With r2SCAN meta-GGA, we obtain for the (10-10) surface of WCu5 (space group P6322) (11.7 Å film) a work function of 4.23 eV.
Calculations on a (001)-oriented film of tantalum vanadium carbide Ta2VC3 (~14 Å thick ({110} of the parent cubic lattice), outermost Ta replaced by Nb) with DFT (PBE) yield a work function of 3.70 eV.
With DFT-LDA, we obtain for the (010) surface of Tl2BiSbSe4 (space group C2/m) (6.3 Å film) a work function of 4.41 eV.
Calculations on the (10-10) face of titanium cobalt silicide TiCoSi (space group P-62m, #189) (film 15.6 angstroms in thickness) with r2SCAN meta-GGA yield a work function of 3.95 eV.
Calculations on the (11-20) face of Co2Pd intermetallic (space group P-3m1, #164) (film 6.6 angstroms in thickness) with RPBE yield a work function of 4.03 eV.
With DFT (PBEsol), we obtain for the (010) face of FeGeSi (space group Ima2, #46) (film 5.7 angstroms in thickness) a work function of 4.64 eV.
Calculations on the (100) face of ordered W0.5Mo0.5Si2 (space group C2/m, #12) (film 7.8 angstroms in thickness) with DFT (PBEsol) yield a work function of 4.49 eV.
Calculations on the (110) face of Au2CuSn intermetallic (space group P4mm, #99) (film 7.5 angstroms in thickness) with DFT (PBE) yield a work function of 4.48 eV.